LDA run on lithium indium sulfide LiInS₂ (I4₁/amd) (remark: doubtful: it includes the strain energy of another functional's geometry) finished: formation energy = -1.0 eV per atom